DFT results

- HfAt4 (space group P-1), neutral Hf vacancy, 30-atom cell, Hf-rich: r2SCAN+D3(BJ) defect formation energy 4.5 eV